First-principles data

MgCd2Zn2S5 (R3m); PBE; heat of formation -0.9 eV per atom
GeSi5N8 (I-4); PBE (remark: doubtful: it includes the strain energy of another functional's geometry); heat of formation -0.9 eV per atom
Td-WSe2; MACE-MPA-0 (machine-learned potential) (remark: doubtful: it includes the strain energy of another functional's geometry); heat of formation -0.5 eV per atom [lab value: WSe2 (P63/mmc): formation enthalpy -185.5 kJ/mol (powder, 298.15 K, fluorine combustion calorimetry)]
YTe (P63/mmc); PET-MAD-S 1.6 (machine-learned potential); heat of formation -1.5 eV per atom